| Formula | Method | Remark | Thermochemical onset at 0 K [eV] |
|---|---|---|---|
| the gas-phase ion-pair formation e⁻ + SiF(NH2) → SiF⁺ + NH2⁻ + e⁻ | r²SCAN-D4//ωB97X-D3(BJ) | not checked against measurements | 11.50 |